{"compound": "monoclinic ZrO2", "space_group": "P21/c", "system": "missing Zr atom paired with a missing O atom, charge -1, spin 1/2, on the O site with 3 Zr at a mean 2.09 Å, about C1 symmetry, nucleus: Zr with 7 O at 2.02 to 2.29 Å, 2.15 Å from the atom with the most spin", "method": "r2SCAN on HSE06 geometries", "remark": "this charge is never the stable one; the isotropic part lacks core polarization; in a test radical the isotropic part was over 25% off the all-electron value", "b(⁹¹Zr) (axial hf coupling, A∥ = a + 2b) [MHz]": 0.79}